DFT results

When a (100)-oriented tetragonal LaBiO₂Te surface [I4mm] (6.1 Å thick film) is calculated with DFT-PBEsol, the electron affinity is 4.28 eV.